Simulation summary

## Ga2AlK3Sb3H3 (Cm)
HSE06 results
remark: doubtful: it includes the strain energy of another functional's geometry
energy of mixing from KAlSbH and KGaSbH in the R3m structure: 0.950 meV/atom